Computed values

Crystal & System & Theory & Remark & Quadrupole coupling C_Q of ¹⁷O [MHz] & Field-gradient asymmetry η \\
\hline
amorphous form of InGaZnO₄ & O atom (bonded to 3 In and 1 Ga; 3.30 Å from the defect) at interstitial H (charge +1; as a hydroxyl; nearest metals In at 2.5 Å, In at 2.7 Å, Ga at 2.7 Å, Ga at 2.9 Å and In at 3.1 Å) & r²SCAN & such values missed their lab check; a learned potential made the glass & 2.72 & 0.57 \\